Relaxed structures from a DFT study of Zn at the coincidence interface of Rh(111) with Si-terminated 3C-SiC(111)

They can include metastable forms and reference structures, such as a clean host or a free molecule. Learned potentials proposed many of the starting structures, and made any amorphous part.

A periodic cell (C36Rh83Si36Zn), relaxed in r2SCAN with the first 30 atoms held:
156
Lattice="8.0618 4.6545 0 -8.0618 4.6545 0 0 0 25.4217" pbc="T T T"
Si -5.378 3.107 21.382
Si -0.003 3.106 21.382
Si 5.372 3.107 21.382
Si -2.696 4.651 21.382
Si 2.679 4.651 21.382
Si 8.053 4.651 21.382
Si -5.375 6.2 21.382
Si 0 6.201 21.382
Si 5.374 6.201 21.382
C -4.483 4.653 21.872
C 0.892 4.653 21.872
C 6.267 4.653 21.872
C 0.892 1.55 22.005
C -1.796 3.102 22.023
C 3.579 3.101 22.023
C -1.795 6.204 22.005
C 3.579 6.204 22.005
C 0.892 7.756 22.023
Rh -3.145 2.312 23.864
Rh -0.437 2.327 23.864
Rh 2.23 2.311 23.864
Rh -7.18 4.664 23.864
Rh -4.483 4.653 23.932
Rh -1.805 4.665 23.864
Rh 0.892 4.653 23.932
Rh 3.57 4.665 23.864
Rh 6.267 4.653 23.932
Rh -3.124 6.982 23.864
Rh -0.458 6.966 23.864
Rh 2.251 6.982 23.864
Rh 0.893 1.551 0.597
Rh -1.794 6.206 0.597
Rh 3.581 6.206 0.597
Rh -1.798 1.564 0.661
Rh -5.835 3.868 0.66
Rh -3.122 3.875 0.662
Rh -0.46 3.867 0.661
Rh 2.251 3.876 0.661
Rh 4.916 3.867 0.66
Rh -4.486 6.218 0.66
Rh 0.89 6.217 0.66
Rh -0.437 8.529 0.661
Rh -0.447 0.776 2.826
Rh -4.477 3.1 2.825
Rh 0.896 3.101 2.826
Rh -5.823 5.43 2.831
Rh -3.133 5.429 2.825
Rh -0.449 5.43 2.826
Rh 2.242 5.434 2.836
Rh 4.926 5.429 2.827
Rh -1.794 7.753 2.833
Rh -1.789 3.101 2.867
Rh 3.582 3.102 2.856
Rh 0.895 7.755 2.855
Rh -3.139 2.329 5.036
Rh -0.449 2.326 5.03
Rh 2.238 2.327 5.035
Rh -7.162 4.657 5.031
Rh -4.478 4.654 5.032
Rh -1.791 4.66 5.035
Rh 0.895 4.651 5.036
Rh 3.589 4.651 5.034
Rh 6.274 4.656 5.036
Rh -3.129 6.981 5.026
Rh -0.444 6.984 5.034
Rh 2.242 6.975 5.028
Rh -1.78 1.553 7.229
Rh 0.896 1.551 7.237
Rh -5.825 3.888 7.214
Rh -3.147 3.877 7.232
Rh -0.453 3.887 7.225
Rh 2.236 3.87 7.229
Rh 4.929 3.886 7.227
Rh -4.473 6.203 7.222
Rh -1.791 6.209 7.247
Rh 0.91 6.202 7.227
Rh 3.583 6.205 7.247
Rh -0.45 8.529 7.229
Rh -0.441 0.755 9.429
Rh -4.487 3.124 9.423
Rh -1.786 3.1 9.387
Rh 0.892 3.114 9.417
Rh 3.589 3.102 9.386
Zn -5.791 5.433 9.431
Rh -3.142 5.412 9.43
Rh -0.426 5.429 9.422
Rh 2.234 5.412 9.428
Rh 4.952 5.43 9.424
Rh -1.798 7.774 9.431
Rh 0.904 7.758 9.384
Rh -3.107 2.308 11.58
Rh -0.421 2.338 11.583
Rh 2.262 2.289 11.591
Rh -1.79 4.64 11.585
Rh 3.573 4.649 11.585
Rh -7.145 4.658 11.606
Rh -3.132 6.993 11.585
Rh -0.427 6.962 11.582
Rh 2.257 7.002 11.582
Rh -4.452 4.637 11.747
Rh 0.911 4.652 11.743
Rh 6.284 4.643 11.769
Si -2.724 1.601 13.801
Si 2.651 1.604 13.805
Si -0.036 3.058 13.802
Si -8.019 4.659 13.802
Si -2.647 4.657 13.796
Si 2.735 4.659 13.8
Si -0.037 6.252 13.8
Si -2.725 7.711 13.801
Si 2.653 7.717 13.803
C 0.888 4.656 14.348
C 6.26 4.656 14.346
C -4.49 4.66 14.357
C 0.885 1.554 14.502
C -1.801 3.106 14.497
C 3.574 3.108 14.502
C -1.801 6.207 14.497
C 3.574 6.21 14.499
C 0.885 7.761 14.495
Si -4.487 4.657 16.316
Si 0.89 4.655 16.313
Si 6.263 4.656 16.314
Si 0.887 1.552 16.366
Si -1.8 3.105 16.363
Si 3.576 3.105 16.365
Si -1.799 6.206 16.362
Si 3.576 6.208 16.363
Si 0.888 7.76 16.363
C -0.91 1.542 16.965
C -3.596 3.115 16.965
C 1.778 3.114 16.965
C -6.266 4.656 16.966
C -0.89 4.656 16.963
C 4.484 4.657 16.964
C -3.596 6.198 16.966
C 1.778 6.197 16.963
C -0.91 7.768 16.963
Si -0.907 1.544 18.86
Si -3.593 3.111 18.86
Si 1.781 3.11 18.86
Si -6.268 4.655 18.86
Si -0.893 4.655 18.859
Si 4.482 4.655 18.86
Si -3.593 6.199 18.86
Si 1.781 6.199 18.859
Si -0.907 7.765 18.859
C -2.7 1.564 19.475
C 2.675 1.564 19.474
C -0.014 3.091 19.474
C -8.054 4.653 19.474
C -2.678 4.654 19.474
C 2.696 4.654 19.473
C -0.012 6.219 19.473
C -2.701 7.746 19.474
C 2.674 7.745 19.474

A periodic cell (C36Rh83Si36Zn), relaxed in r2SCAN with the first 30 atoms held:
156
Lattice="8.0618 4.6545 0 -8.0618 4.6545 0 0 0 25.4217" pbc="T T T"
Si -5.378 3.107 21.382
Si -0.003 3.106 21.382
Si 5.372 3.107 21.382
Si -2.696 4.651 21.382
Si 2.679 4.651 21.382
Si 8.053 4.651 21.382
Si -5.375 6.2 21.382
Si 0 6.201 21.382
Si 5.374 6.201 21.382
C -4.483 4.653 21.872
C 0.892 4.653 21.872
C 6.267 4.653 21.872
C 0.892 1.55 22.005
C -1.796 3.102 22.023
C 3.579 3.101 22.023
C -1.795 6.204 22.005
C 3.579 6.204 22.005
C 0.892 7.756 22.023
Rh -3.145 2.312 23.864
Rh -0.437 2.327 23.864
Rh 2.23 2.311 23.864
Rh -7.18 4.664 23.864
Rh -4.483 4.653 23.932
Rh -1.805 4.665 23.864
Rh 0.892 4.653 23.932
Rh 3.57 4.665 23.864
Rh 6.267 4.653 23.932
Rh -3.124 6.982 23.864
Rh -0.458 6.966 23.864
Rh 2.251 6.982 23.864
Rh 0.891 1.552 0.599
Rh -1.795 6.207 0.599
Rh 3.579 6.207 0.599
Rh -1.8 1.564 0.659
Rh -5.836 3.869 0.661
Rh -3.125 3.876 0.66
Rh -0.461 3.869 0.66
Rh 2.25 3.876 0.66
Rh 4.912 3.868 0.661
Rh -4.487 6.22 0.66
Rh 0.887 6.219 0.66
Rh -0.438 8.531 0.661
Rh -0.454 0.777 2.835
Rh -4.482 3.108 2.834
Rh 0.892 3.102 2.824
Rh -5.829 5.432 2.826
Rh -3.137 5.433 2.825
Rh -0.45 5.43 2.835
Rh 2.238 5.434 2.826
Rh 4.921 5.433 2.825
Rh -1.795 7.756 2.825
Rh -1.795 3.103 2.857
Rh 3.579 3.103 2.863
Rh 0.892 7.758 2.857
Rh -3.139 2.328 5.035
Rh -0.449 2.33 5.035
Rh 2.235 2.332 5.033
Rh -7.165 4.659 5.035
Rh -4.482 4.653 5.028
Rh -1.797 4.659 5.035
Rh 0.888 4.658 5.028
Rh 3.581 4.657 5.034
Rh 6.269 4.659 5.028
Rh -3.14 6.982 5.034
Rh -0.456 6.988 5.035
Rh 2.234 6.979 5.036
Rh -1.783 1.55 7.227
Rh 0.897 1.557 7.248
Rh -5.826 3.891 7.229
Rh -3.15 3.876 7.227
Rh -0.453 3.896 7.227
Rh 2.229 3.878 7.221
Rh 4.921 3.891 7.221
Rh -4.475 6.207 7.22
Rh -1.799 6.213 7.248
Rh 0.898 6.206 7.228
Rh 3.578 6.204 7.249
Rh -0.458 8.534 7.227
Rh -0.462 0.761 9.424
Rh -4.492 3.125 9.423
Rh -1.795 3.107 9.389
Rh 0.879 3.116 9.417
Zn 3.579 3.107 9.381
Rh -5.809 5.442 9.425
Rh -3.141 5.417 9.419
Rh -0.43 5.433 9.423
Rh 2.236 5.416 9.426
Rh 4.938 5.44 9.418
Rh -1.81 7.77 9.424
Rh 0.891 7.762 9.388
Rh -3.129 2.324 11.589
Rh -0.449 2.345 11.588
Rh 2.271 2.332 11.587
Rh 3.561 4.63 11.587
Rh -7.193 4.656 11.586
Rh -1.807 4.655 11.589
Rh -3.155 7.018 11.585
Rh -0.435 6.968 11.586
Rh 2.245 7.01 11.585
Rh -4.485 4.668 11.739
Rh 0.9 4.66 11.735
Rh 6.263 4.654 11.735
Si -2.717 1.598 13.8
Si 2.658 1.594 13.799
Si -0.032 3.056 13.801
Si -8.013 4.654 13.801
Si -2.638 4.652 13.8
Si 2.733 4.654 13.8
Si -0.032 6.251 13.801
Si -2.716 7.713 13.8
Si 2.657 7.71 13.802
C -4.482 4.652 14.351
C 0.89 4.653 14.351
C 6.267 4.655 14.351
C 0.894 1.551 14.494
C -1.796 3.102 14.501
C 3.579 3.102 14.499
C -1.797 6.207 14.494
C 3.578 6.203 14.494
C 0.891 7.756 14.498
Si -4.483 4.653 16.314
Si 0.891 4.653 16.314
Si 6.266 4.654 16.314
Si 0.893 1.55 16.361
Si -1.796 3.102 16.364
Si 3.579 3.102 16.364
Si -1.796 6.206 16.361
Si 3.578 6.204 16.361
Si 0.891 7.756 16.363
C -0.905 1.54 16.964
C -3.594 3.111 16.964
C 1.781 3.112 16.965
C -6.262 4.654 16.964
C -0.889 4.654 16.964
C 4.487 4.654 16.964
C -3.593 6.194 16.964
C 1.782 6.194 16.964
C -0.906 7.766 16.964
Si -0.903 1.542 18.859
Si -3.592 3.109 18.859
Si 1.783 3.109 18.86
Si -6.266 4.653 18.859
Si -0.891 4.654 18.859
Si 4.483 4.653 18.859
Si -3.591 6.197 18.86
Si 1.783 6.197 18.859
Si -0.904 7.763 18.859
C -2.698 1.563 19.474
C 2.677 1.563 19.474
C -0.012 3.09 19.474
C -8.052 4.652 19.474
C -2.677 4.652 19.474
C 2.697 4.652 19.474
C -0.01 6.217 19.474
C -2.699 7.744 19.474
C 2.675 7.744 19.474

A periodic cell (C36Rh83Si36Zn), relaxed in r2SCAN with the first 30 atoms held:
156
Lattice="8.0618 4.6545 0 -8.0618 4.6545 0 0 0 25.4217" pbc="T T T"
Si -5.378 3.107 21.382
Si -0.003 3.106 21.382
Si 5.372 3.107 21.382
Si -2.696 4.651 21.382
Si 2.679 4.651 21.382
Si 8.053 4.651 21.382
Si -5.375 6.2 21.382
Si 0 6.201 21.382
Si 5.374 6.201 21.382
C -4.483 4.653 21.872
C 0.892 4.653 21.872
C 6.267 4.653 21.872
C 0.892 1.55 22.005
C -1.796 3.102 22.023
C 3.579 3.101 22.023
C -1.795 6.204 22.005
C 3.579 6.204 22.005
C 0.892 7.756 22.023
Rh -3.145 2.312 23.864
Rh -0.437 2.327 23.864
Rh 2.23 2.311 23.864
Rh -7.18 4.664 23.864
Rh -4.483 4.653 23.932
Rh -1.805 4.665 23.864
Rh 0.892 4.653 23.932
Rh 3.57 4.665 23.864
Rh 6.267 4.653 23.932
Rh -3.124 6.982 23.864
Rh -0.458 6.966 23.864
Rh 2.251 6.982 23.864
Rh 0.891 1.552 0.595
Rh -1.796 6.207 0.596
Rh 3.579 6.207 0.596
Rh -1.8 1.564 0.656
Rh -5.836 3.868 0.657
Rh -3.125 3.876 0.657
Rh -0.462 3.868 0.654
Rh 2.249 3.876 0.654
Rh 4.913 3.868 0.657
Rh -4.487 6.219 0.657
Rh 0.887 6.218 0.654
Rh -0.438 8.531 0.657
Rh -0.451 0.777 2.822
Rh -4.482 3.103 2.822
Rh 0.891 3.103 2.822
Rh -5.829 5.43 2.822
Rh -3.139 5.433 2.822
Rh -0.453 5.432 2.822
Rh 2.236 5.432 2.823
Rh 4.921 5.432 2.821
Rh -1.796 7.757 2.821
Rh -1.795 3.103 2.851
Rh 3.578 3.104 2.851
Rh 0.891 7.757 2.851
Rh -3.144 2.33 5.03
Rh -0.455 2.325 5.022
Rh 2.235 2.33 5.021
Rh -7.169 4.66 5.03
Rh -4.484 4.656 5.027
Rh -1.796 4.657 5.021
Rh 0.891 4.656 5.026
Rh 3.583 4.657 5.021
Rh 6.265 4.656 5.026
Rh -3.138 6.98 5.03
Rh -0.455 6.988 5.022
Rh 2.235 6.983 5.021
Rh 0.891 1.543 7.218
Rh -1.784 1.551 7.217
Rh -5.828 3.886 7.218
Rh -3.143 3.881 7.217
Rh -0.458 3.889 7.206
Rh 2.231 3.875 7.205
Rh 4.919 3.896 7.219
Rh -4.48 6.208 7.216
Rh -1.806 6.215 7.218
Rh 0.899 6.21 7.205
Rh 3.588 6.215 7.218
Rh -0.463 8.528 7.219
Rh -0.462 0.77 9.43
Rh -4.488 3.122 9.416
Rh -1.792 3.105 9.386
Rh 0.881 3.107 9.375
Rh 3.577 3.112 9.386
Rh -5.812 5.43 9.417
Rh -3.153 5.423 9.417
Rh -0.447 5.441 9.377
Rh 2.237 5.426 9.376
Rh 4.934 5.431 9.429
Rh -1.801 7.773 9.428
Rh 0.886 7.758 9.386
Rh -3.126 2.313 11.585
Rh 2.25 2.313 11.572
Rh -0.424 2.397 11.594
Rh -7.196 4.657 11.585
Rh -1.822 4.654 11.571
Zn 0.89 4.659 11.553
Rh 3.508 4.652 11.594
Rh -0.412 6.929 11.595
Rh -3.13 7.009 11.585
Rh 2.243 7.01 11.571
Rh -4.484 4.659 11.763
Rh 6.265 4.659 11.777
Si -2.72 1.602 13.807
Si 2.653 1.602 13.803
Si -0.026 3.061 13.823
Si -8.007 4.654 13.808
Si -2.632 4.655 13.803
Si 2.732 4.655 13.823
Si -0.028 6.247 13.823
Si -2.719 7.706 13.808
Si 2.655 7.705 13.804
C -4.482 4.654 14.344
C 6.267 4.654 14.345
C 0.892 4.654 14.39
C 0.892 1.55 14.508
C -1.796 3.103 14.507
C 3.58 3.101 14.508
C -1.796 6.206 14.508
C 3.58 6.206 14.508
C 0.893 7.758 14.508
Si -4.482 4.654 16.316
Si 0.892 4.654 16.323
Si 6.267 4.654 16.317
Si 0.894 1.551 16.372
Si -1.796 3.104 16.372
Si 3.578 3.101 16.372
Si -1.796 6.203 16.372
Si 3.578 6.207 16.372
Si 0.894 7.756 16.372
C -0.906 1.54 16.968
C -3.594 3.114 16.969
C 1.783 3.11 16.977
C -6.26 4.654 16.97
C -0.89 4.654 16.977
C 4.488 4.654 16.968
C -3.593 6.193 16.97
C 1.783 6.196 16.977
C -0.906 7.767 16.968
Si -0.904 1.543 18.862
Si -3.592 3.11 18.863
Si 1.784 3.108 18.864
Si -6.264 4.653 18.863
Si -0.892 4.653 18.864
Si 4.484 4.653 18.862
Si -3.592 6.196 18.864
Si 1.784 6.198 18.864
Si -0.904 7.764 18.862
C -2.698 1.563 19.476
C 2.677 1.562 19.478
C -0.012 3.089 19.477
C -8.051 4.652 19.476
C -2.678 4.652 19.478
C 2.698 4.652 19.477
C -0.01 6.218 19.477
C -2.699 7.744 19.476
C 2.676 7.745 19.478

A periodic cell (C36Rh83Si36Zn), relaxed in r2SCAN with the first 30 atoms held:
156
Lattice="8.0618 4.6545 0 -8.0618 4.6545 0 0 0 25.4217" pbc="T T T"
Si -5.378 3.107 21.382
Si -0.003 3.106 21.382
Si 5.372 3.107 21.382
Si -2.696 4.651 21.382
Si 2.679 4.651 21.382
Si 8.053 4.651 21.382
Si -5.375 6.2 21.382
Si 0 6.201 21.382
Si 5.374 6.201 21.382
C -4.483 4.653 21.872
C 0.892 4.653 21.872
C 6.267 4.653 21.872
C 0.892 1.55 22.005
C -1.796 3.102 22.023
C 3.579 3.101 22.023
C -1.795 6.204 22.005
C 3.579 6.204 22.005
C 0.892 7.756 22.023
Rh -3.145 2.312 23.864
Rh -0.437 2.327 23.864
Rh 2.23 2.311 23.864
Rh -7.18 4.664 23.864
Rh -4.483 4.653 23.932
Rh -1.805 4.665 23.864
Rh 0.892 4.653 23.932
Rh 3.57 4.665 23.864
Rh 6.267 4.653 23.932
Rh -3.124 6.982 23.864
Rh -0.458 6.966 23.864
Rh 2.251 6.982 23.864
Rh 0.887 1.56 0.595
Rh -1.801 6.215 0.596
Rh 3.574 6.214 0.597
Rh -1.805 1.572 0.658
Rh -5.842 3.877 0.658
Rh -3.129 3.884 0.66
Rh -0.466 3.876 0.66
Rh 2.245 3.883 0.659
Rh 4.907 3.876 0.66
Rh -4.492 6.226 0.657
Rh 0.882 6.227 0.659
Rh -0.443 8.539 0.661
Rh -0.461 0.794 2.828
Rh -4.493 3.118 2.823
Rh 0.883 3.118 2.826
Rh -5.837 5.448 2.826
Rh -3.148 5.448 2.826
Rh -0.463 5.447 2.825
Rh 2.227 5.449 2.828
Rh 4.912 5.447 2.825
Rh -1.805 7.772 2.825
Rh -1.805 3.119 2.856
Rh 3.569 3.119 2.858
Rh 0.882 7.772 2.855
Rh -0.465 2.348 5.03
Rh -3.156 2.353 5.026
Rh 2.221 2.354 5.035
Rh -7.182 4.683 5.027
Rh -4.496 4.679 5.03
Rh -1.807 4.68 5.032
Rh 0.878 4.679 5.03
Rh 3.566 4.684 5.033
Rh 6.251 4.678 5.032
Rh -3.154 7.002 5.03
Rh -0.47 7.006 5.031
Rh 2.22 7.007 5.034
Rh -1.803 1.586 7.217
Rh 0.878 1.581 7.246
Rh -5.846 3.912 7.207
Rh -3.168 3.907 7.218
Rh -0.475 3.922 7.216
Rh 2.209 3.903 7.221
Rh 4.909 3.922 7.211
Rh -4.494 6.235 7.231
Rh -1.814 6.239 7.242
Rh 0.882 6.23 7.222
Rh 3.563 6.233 7.24
Rh -0.47 8.563 7.215
Rh -0.484 0.805 9.422
Rh 3.558 3.148 9.38
Rh -4.514 3.155 9.415
Rh -1.825 3.152 9.379
Rh 0.854 3.156 9.406
Rh -5.815 5.451 9.438
Rh -3.177 5.457 9.434
Rh -0.46 5.469 9.432
Rh 2.203 5.457 9.429
Rh 4.92 5.474 9.421
Rh -1.821 7.813 9.405
Rh 0.875 7.794 9.373
Zn 2.193 2.419 11.486
Rh -3.161 2.377 11.6
Rh -0.482 2.391 11.576
Rh -7.247 4.687 11.563
Rh -1.862 4.691 11.582
Rh 3.533 4.715 11.577
Rh -0.465 7.026 11.6
Rh -3.128 7.058 11.561
Rh 2.218 7.069 11.578
Rh 6.23 4.713 11.721
Rh 0.869 4.704 11.786
Rh -4.597 4.849 11.955
Si -2.709 1.581 13.793
Si -0.024 3.046 13.796
Si -8.008 4.631 13.79
Si -2.609 4.63 13.815
Si 2.743 4.642 13.798
Si -0.028 6.248 13.797
Si -2.7 7.695 13.787
Si 2.666 7.675 13.81
Si -5.355 6.165 13.88
C 0.899 4.642 14.347
C -4.445 4.591 14.395
C 6.276 4.638 14.356
C 0.919 1.536 14.475
C -1.778 3.078 14.507
C 3.581 3.07 14.477
C -1.788 6.192 14.504
C 3.591 6.178 14.506
C 0.901 7.744 14.504
Si -4.467 4.628 16.341
Si 0.897 4.645 16.312
Si 6.274 4.64 16.312
Si 0.903 1.54 16.357
Si -1.784 3.087 16.369
Si 3.584 3.086 16.358
Si -1.787 6.194 16.366
Si 3.587 6.188 16.368
Si 0.898 7.744 16.366
C -0.893 1.525 16.961
C -3.58 3.091 16.976
C 1.788 3.102 16.959
C -6.253 4.642 16.965
C -0.88 4.642 16.965
C 4.494 4.636 16.961
C -3.586 6.181 16.966
C 1.789 6.183 16.966
C -0.899 7.756 16.968
Si -0.896 1.534 18.859
Si -3.585 3.098 18.867
Si 1.787 3.102 18.858
Si -6.262 4.647 18.862
Si -0.886 4.646 18.861
Si 4.488 4.643 18.859
Si -3.586 6.19 18.862
Si 1.788 6.189 18.861
Si -0.9 7.756 18.861
C 2.681 1.557 19.473
C -0.007 3.083 19.473
C -8.047 4.645 19.475
C -2.673 4.645 19.474
C 2.701 4.645 19.473
C -0.006 6.211 19.474
C 5.37 6.207 19.473
C -2.695 7.737 19.475
C 2.68 7.738 19.474

A slab (C36Rh83Si36Zn, net moment 4.6 μB), relaxed in r2SCAN with the first 30 atoms held:
156
Lattice="8.0618 4.6545 0 -8.0618 4.6545 0 0 0 36.14" pbc="T T F"
Si -5.377 3.107 14.035
Si -0.003 3.106 14.035
Si 5.372 3.107 14.035
Si -2.696 4.651 14.035
Si 2.679 4.651 14.035
Si 8.054 4.651 14.035
Si -5.374 6.2 14.035
Si 0 6.201 14.035
Si 5.375 6.201 14.035
C -4.483 4.653 14.525
C 0.892 4.653 14.525
C 6.267 4.653 14.525
C 0.892 1.55 14.658
C -1.795 3.102 14.677
C 3.579 3.101 14.677
C -1.795 6.204 14.658
C 3.579 6.204 14.658
C 0.892 7.756 14.677
Rh -3.145 2.312 16.517
Rh -0.436 2.327 16.517
Rh 2.23 2.311 16.517
Rh -7.179 4.664 16.517
Rh -1.804 4.665 16.517
Rh 3.57 4.665 16.517
Rh -3.123 6.982 16.517
Rh -0.457 6.966 16.517
Rh 2.251 6.982 16.517
Rh -4.483 4.653 16.585
Rh 0.892 4.653 16.585
Rh 6.267 4.653 16.585
Si 2.683 1.55 6.496
Si -0.004 3.1 6.496
Si 5.37 3.1 6.496
Si -2.69 4.653 6.496
Si 2.685 4.653 6.496
Si 8.059 4.653 6.496
Si -0.004 6.205 6.496
Si 5.371 6.205 6.496
Si 2.683 7.755 6.496
C 0.892 1.55 7.093
C -1.795 3.101 7.094
C 3.579 3.101 7.094
C -4.482 4.653 7.089
C 0.892 4.653 7.089
C 6.267 4.653 7.089
C -1.795 6.204 7.093
C 3.579 6.204 7.093
C 0.892 7.756 7.094
Si 0.892 1.55 9.001
Si -1.795 3.101 9.002
Si 3.579 3.101 9.002
Si -4.482 4.653 8.996
Si 0.892 4.653 8.996
Si 6.267 4.653 8.996
Si -1.795 6.204 9.001
Si 3.579 6.204 9.001
Si 0.892 7.756 9.002
C -0.901 1.547 9.61
C -3.588 3.104 9.61
C 1.786 3.103 9.61
C -6.271 4.653 9.61
C -0.896 4.653 9.61
C 4.478 4.653 9.61
C -3.588 6.202 9.61
C 1.787 6.201 9.61
C -0.901 7.758 9.61
Si -0.9 1.547 11.513
Si -3.588 3.103 11.512
Si 1.786 3.103 11.513
Si -6.271 4.653 11.512
Si -0.897 4.653 11.513
Si 4.478 4.653 11.513
Si -3.588 6.202 11.513
Si 1.787 6.202 11.513
Si -0.901 7.758 11.513
C -2.696 1.56 12.121
C 2.679 1.56 12.121
C -0.01 3.092 12.121
C -8.054 4.652 12.121
C -2.68 4.652 12.121
C 2.695 4.652 12.121
C -0.008 6.214 12.121
C -2.697 7.746 12.121
C 2.677 7.746 12.121
Rh 0.89 1.549 18.671
Rh -1.801 1.562 18.737
Rh -5.837 3.867 18.737
Rh -3.127 3.872 18.737
Rh -0.462 3.867 18.734
Rh 2.248 3.872 18.734
Rh 4.912 3.867 18.736
Rh -4.487 6.217 18.737
Rh -1.797 6.203 18.671
Rh 0.887 6.217 18.735
Rh 3.577 6.203 18.671
Rh -0.439 8.527 18.737
Rh -0.453 0.773 20.902
Rh -4.485 3.098 20.903
Rh -1.798 3.099 20.934
Rh 0.89 3.099 20.903
Rh 3.578 3.099 20.934
Rh -5.831 5.427 20.903
Rh -3.14 5.428 20.902
Rh -0.455 5.427 20.904
Rh 2.233 5.427 20.902
Rh 4.918 5.427 20.903
Rh -1.798 7.752 20.903
Rh 0.89 7.755 20.934
Rh -3.147 2.322 23.111
Rh -0.455 2.322 23.105
Rh 2.232 2.325 23.105
Rh -7.171 4.656 23.112
Rh -4.485 4.651 23.107
Rh -1.796 4.651 23.105
Rh 0.889 4.651 23.116
Rh 3.578 4.651 23.105
Rh 6.264 4.651 23.107
Rh -3.138 6.974 23.112
Rh -0.455 6.979 23.105
Rh 2.232 6.976 23.105
Rh -1.794 1.546 25.315
Rh 0.888 1.54 25.296
Rh -5.827 3.87 25.314
Rh -3.142 3.879 25.315
Rh -0.455 3.875 25.317
Rh 2.231 3.874 25.317
Rh 4.917 3.88 25.314
Rh -4.491 6.2 25.315
Rh -1.805 6.205 25.296
Rh 0.888 6.201 25.317
Rh 3.582 6.205 25.296
Rh -0.46 8.524 25.315
Rh -0.448 0.773 27.488
Rh -4.485 3.093 27.488
Rh -1.796 3.1 27.495
Rh 0.887 3.114 27.499
Rh 3.573 3.1 27.495
Rh -5.835 5.427 27.488
Rh -3.138 5.431 27.488
Rh -0.442 5.418 27.499
Rh 2.22 5.418 27.498
Rh 4.915 5.43 27.488
Rh -1.802 7.748 27.488
Rh 0.888 7.75 27.495
Rh -3.152 2.317 29.642
Rh -0.463 2.322 29.643
Rh 2.235 2.319 29.642
Rh -4.488 4.649 29.649
Rh -1.805 4.644 29.643
Rh 3.575 4.645 29.643
Rh 6.261 4.649 29.649
Rh -7.177 4.655 29.644
Rh -3.14 6.973 29.644
Rh -0.457 6.981 29.642
Rh 2.228 6.98 29.643
Zn 0.885 4.648 29.781
